SnGe7 (Pmm2) by PET-OMat-S (machine-learned potential) -> V/N 25 Å³ per atom
LaSc4InN6 (C2/m) by PBEsol (remark: without LO-TO splitting) -> ω_max(Γ) 603 cm-1